With DFT (PBEsol), we obtain for the tantalum niobium nitride TaNbN in P3m1 (remark: without LO-TO splitting) a maximum zone-center phonon frequency (no LO-TO splitting) of 559 cm⁻¹.
With revPBE, we obtain for cubic diamond (carbon) (+1.6% biaxial strain in the (001) plane, other dimensions held) a hole effective mass m$_h$* harmonically averaged over directions of 0.336 m₀. In experiments on C (diamond, Fd-3m), the hole mass is 1.1 m_e (single crystal, effective mass from Hall data, natural p-type, Hall measurements).